r2SCAN+rVV10 run on orthorhombic Ge3Te4 (P212121, no. 19), (210) slab finished: surface energy = 0.3 J/m2
DFT-PBEsol run on rhombohedral B2BaHfO6 (R-3c, no. 167) finished: density = 5.59 g/cm³, energy above competing phases = -2 meV/atom
the study of adsorption in HSE06 (starting from r2SCAN+rVV10's structures) run on AlSb2Se2Br4 (P-1), (10-1) surface finished: adsorption energy of CO by HSE06 = -0.13 eV
RPBE run on tetragonal HfNTa (P4/nmm, no. 129), (001) slab finished: adsorption energy of whole CO in RPBE = -0.72 eV
r2SCAN+rVV10 run on RbCuMnTe2 (I-4m2) finished: largest atomic moment = 4.16 μB, magnetisation = 0.00 T, lead of parallel spins over the best other order = -125 meV per magnetic atom
r2SCAN+rVV10 run on orthorhombic HfLi2SSe2 (Immm, no. 71) finished: formation energy = -1.6 eV/atom
DFT-r2SCAN run on Pd4Au3Zn (I4/mmm), (114) surface (remark: on (114)) finished: barrier to splitting gaseous H2S in r2SCAN = 0.00 eV
DFT-r2SCAN run on orthorhombic MoRb2S4 (Pnma, no. 62) finished: bulk modulus = 16 GPa
DFT-r2SCAN run on tetragonal NdNi2Sn2 (P4/nmm, no. 129), (103) slab, spin-unpolarized finished: work function = 4.1 eV
DFT-r2SCAN run on ThPtSi (I41md), (110) surface finished: work function = 3.7 eV
r2SCAN+U run on MgGa8V7O24 (P-3m1) finished: density = 5.31 g/cm³, energy above competing phases = 66 meV/atom
the study of adsorption in HSE06+D4 (starting from r2SCAN's structures) run on 413 MAX phase AlN3Ti4, (10-10) slab finished: adsorption energy of H by HSE06+D4 = -0.92 eV, adsorption energy of OH by HSE06+D4 = -1.95 eV, adsorption energy of H less that of OH by HSE06+D4 = 1.03 eV